formula; symmetry; case; method; remark; result; lab value
ZnAlNO; Pca21; (100) surface, 8.2 Å film; HSE06; -; surface energy γ 1.6 J/m²; -
BeNaAgSnSe4; I-4; -; PET-OMAD-S (machine-learned potential); -; "G_VRH 12.94 GPa; E_Hill 35.50 GPa; highest Γ-point phonon frequency of the simulation cell 504.1 cm^-1; excess enthalpy over a mechanical mixture of I-42m BeAg2SnSe4 and I-42m BeNa2SnSe4 8.211 meV atom⁻¹; isotropic Poisson ratio (VRH) 0.372"; -
SrLaAuGe; F-43m; neutral vacancy on the La sublattice, supercell size: 32 atoms; PBEsol; -; density of states within about 0.4 eV of the Fermi energy 0.473 states/eV per atom; -
Eu2Hf2O7; Fd-3m; neutral O vacancy (next to 2 Hf), 44-atom cell; r²SCAN; -; "density of states within about 0.4 eV of the Fermi energy 0.270 states/eV per atom; spin polarisation of the electronic states near the Fermi level 100 %; total magnetization of the cell 50 μB; max. atomic spin moment ms 6.074 μB"; -
BaSr3Zn8Al2Sn6; Fmm2; -; HSE06; -; excess enthalpy over a mechanical mixture of P-4m2 Ba2Zn4AlSn3 and P-4m2 Sr2Zn4AlSn3 1.921 meV atom⁻¹; -
CaNi2P4; Fddd; -; SevenNet-0 (machine-learned potential); -; cell volume per atom 16 Å3/atom; -
SrAuP; P-6m2; -; MS1; -; "density of states within about 0.2 eV of the Fermi energy 0.258 states/eV per atom; mean carrier speed at the Fermi energy 3.919 10⁵ m/s"; -
BaAu4Bi; F-43m; -; HISS; -; "density of states within about 0.4 eV of the Fermi energy 0.243 states/eV per atom; G_VRH 24.28 GPa; E_Hill 66.46 GPa; single-crystal elastic constant C11 112.0 GPa; single-crystal elastic constant C12 70.79 GPa; single-crystal elastic constant C44 27.10 GPa"; -
Heusler YPd2Sn; -; (110)-oriented surface, 9.5-Å-thick slab; mBEEF; -; work function 3.5 eV; -
WSnS4; C2/m; -; rev-vdW-DF2; -; density of states within about 0.4 eV of the Fermi energy 0.390 states/eV per atom; -
V3InO6; R3; -; r²SCAN; -; magnetization M 0.6 μB per atom; -
Hf2PbC MAX phase; -; (11-20)-oriented surface, 8.3-Å-thick slab; r2SCAN+rVV10+SOC; doubtful: it includes the strain energy of another functional's geometry; surface energy γ 2.2 J/m²; -
Y3Ag8; -; (001) film, about 11 Å thick ({210} on the underlying cubic axes), with Cu for the outermost Ag; r²SCAN; -; density of states within about 0.2 eV of the Fermi energy 0.555 states/eV per atom; -
GaP; P42/mnm; (100) surface, 13.3 Å film; LDA; -; theoretical band gap 1.3 eV; bulk GaP (zincblende, F-43m): band gap 2.25 eV (300 K)
CaCu2Zn3; P6/mmm; neutral vacancy on the Cu sublattice, supercell size: 36 atoms; PBEsol; -; density of states within about 0.4 eV of the Fermi energy 0.448 states/eV per atom; -
Co2Cu5Al; Pmm2; -; PBEsol; -; magnetization M 0.2 μB per atom; -
RbTlI2; R-3m; -; PET-OMAD-S (machine-learned potential); -; cell volume per atom 44 Å3/atom; -
YAlO3; Pnma; Cd substituting for Y, 1 in 8; optB88-vdW; doubtful: it includes the strain energy of another functional's geometry; energy of substitution 8.5 eV; -
HfZrPtTe6; P3m1; neutral vacancy on the Te sublattice (site 5 of 6), supercell size: 36 atoms, reference: pure elements; rVV10; -; E_f 1.6 eV; -
AgCu4Zn5; P4/mmm; (110)-oriented surface, 8.1-Å-thick slab; LDA; doubtful: it includes the strain energy of another functional's geometry; surface energy γ 1.5 J/m²; -
Sc3RhIn3Sn2; P-62m; (10-10)-oriented surface, 12.7-Å-thick slab; HISS; doubtful: it includes the strain energy of another functional's geometry; surface energy γ 0.8 J/m²; -
MnFePtNi3; P4mm; (110)-oriented surface, 7.4-Å-thick slab; MACE-MPA-0 (machine-learned potential); -; surface energy γ 2.1 J/m²; -
La2Cu2P3; P-1; Sb at the P position (8-fold site), 1/12 substitution; SOGGA11; -; density of states within about 0.4 eV of the Fermi energy 0.169 states/eV per atom; -
V3Si; C2; -; mBEEF; -; density of states within about 0.4 eV of the Fermi energy 0.847 states/eV per atom; -